First-principles data

Within DFT (PBE), the (10-10) face of ScNbInC (scandium niobium indium carbide) (P6_3mc) (14.1 Å slab) is found to have a surface formation energy of 2.05 J m⁻². ordered Ta0.5Nb0.5As0.5P0.5(010) surface (Imm2) (6.9 Å slab) was studied in PET-OMat-S (machine-learned potential), where its surface formation energy equals 2.38 J m⁻². GeSiN2O(100) surface (P2_1) (9.7 Å slab) was studied in r2SCAN+D3(BJ) (remark: doubtful: it includes the strain energy of another functional's geometry), where its surface formation energy equals 1.87 J m⁻². The (110) surface of B2 RuAl (Pm-3m) (10.5 Å film) was studied in MACE-MPA-0 (machine-learned potential), where its surface formation energy equals 2.30 J m⁻². Within r2SCAN meta-GGA, the (100) surface of HfSnS4 (P21) (18.6 Å film) (remark: doubtful: it includes the strain energy of another functional's geometry) is found to have a surface formation energy of 0.49 J m⁻². ordered Ge0.5Si0.5O2(001) surface (P2_1/c) (7.1 Å slab) was studied in DFT (PBE), where its surface formation energy equals 1.34 J m⁻². Within DFT-LDA, the (11-20) surface of La2NiSi3 (P-6m2) (6.0 Å film) is found to have a surface formation energy of 1.39 J m⁻². Within DFT (PBE), Sb2Te3(100) surface (Immm) (8.6 Å slab) (remark: doubtful: it includes the strain energy of another functional's geometry) is found to have a surface formation energy of 0.23 J m⁻². Within DFT (PBEsol), intermetallic FeCu(110) surface (P4/mmm) (3.5 Å slab) is found to have a surface formation energy of 2.15 J m⁻². Within DFT (PBEsol), ordered Zr0.5Ti0.5N(11-20) surface (P-6m2) (7.6 Å slab) is found to have a surface formation energy of 2.79 J m⁻². Within DFT (PBE), the (0001) face of GaP (gallium phosphide) (R-3m) (6.4 Å slab) is found to have a surface formation energy of 0.75 J m⁻². In the lab, GaP (zinc-blende, F-43m) shows a surface energy of 1.9 J/m² ((110) face). intermetallic Cu2MnSn(001) surface (Cmcm) (4.3 Å slab) was studied in MACE-MPA-0 (machine-learned potential), where its surface formation energy equals 0.88 J m⁻². Within PET-OMat-S (machine-learned potential), the (100) face of CaN2 (calcium nitride) (I4/mmm) (7.1 Å slab) is found to have a surface formation energy of 0.55 J m⁻². Within revPBE, zinc-blende TaC(110) surface (8.5 Å slab) (remark: doubtful: it includes the strain energy of another functional's geometry) is found to have a surface formation energy of 2.07 J m⁻². In experiments on TaC (phase not stated), the mean surface energy is 1.29 J/m² (1373 K). Within r2SCAN meta-GGA, intermetallic TaW6(010) surface (Fmmm) (9.0 Å slab) is found to have a surface formation energy of 3.42 J m⁻². GeCo(110) surface (Pm-3m) (4.1 Å slab) was studied in PET-OMat-S (machine-learned potential), where its surface formation energy equals 0.74 J m⁻². Within PET-MAD-S 1.6 (machine-learned potential), PbGe2C(11-20) surface (P-6m2) (3.9 Å slab) is found to have a surface formation energy of 0.95 J m⁻². The (11-20) face of BiSb (bismuth antimonide) (R3m) (4.5 Å slab) was studied in PET-MAD-S 1.6 (machine-learned potential), where its surface formation energy equals 0.27 J m⁻². sphalerite ZnTe(110) surface (6.4 Å slab) was studied in r2SCAN+D3(BJ) (remark: doubtful: it includes the strain energy of another functional's geometry), where its surface formation energy equals 0.47 J m⁻². As measured, it has a surface energy of 0.56 J/m² ((110) face, fracture energy, fracture experiments). Within DFT-LDA, hcp Ag(11-20) surface (7.3 Å slab) (remark: doubtful: it includes the strain energy of another functional's geometry) is found to have a surface formation energy of 1.30 J m⁻². Measurements on Ag (Fm-3m) find a mean surface energy of 1.13 J/m² (solid-vapor). The (11-20) surface of VNbN2 (P3m1) (4.7 Å film) was studied in PET-OMAD-S (machine-learned potential), where its surface formation energy equals 1.40 J m⁻². Within PET-OMat-S (machine-learned potential), the (001) face of YP (yttrium phosphide) (Fm-3m) (22.4 Å slab) is found to have a surface formation energy of 0.72 J m⁻². Within r2SCAN+SOC, intermetallic Hf2ZrMoPb2(001) surface (Immm) (7.6 Å slab) (remark: doubtful: it includes the strain energy of another functional's geometry) is found to have a surface formation energy of 0.61 J m⁻². WGeSi(010) surface (Cmcm) (8.1 Å slab) was studied in MACE-MPA-0 (machine-learned potential), where its surface formation energy equals 1.72 J m⁻².